rhombohedral ordered Hg₀.₄Zn₀.₆S in No. 160, +2% uniaxial strain along [11-20] | DFT-PBEsol | average volume per atom: 22 Å3/atom